SiHC(CH3)(NCH3)2 adsorbed on Ni/Si-terminated NiSi(010) (axes b < a < c); rev-vdW-DF2; shortest bond from adsorbate N to surface Si 1.76 Å; shortest bond from adsorbate Si to surface Ni 2.29 Å; shortest bond from adsorbate Si to surface Si 2.43 Å; longest C-N bond length within the adsorbate 1.47 Å; C-C bond length within the adsorbate 1.53 Å; C-Si bond length within the adsorbate 2.04 Å
N(CH3)2 adsorbed on CsCl-type RuSi(110), Ru/Si termination, Si precoverage 14.4 nm⁻², 0.97 nm² cell; rev-vdW-DF2 (remark: the surface itself rearranges); shortest bond from adsorbate N to surface Si 1.73 Å; longest C-H bond length within the adsorbate 1.11 Å; longest C-N bond length within the adsorbate 1.46 Å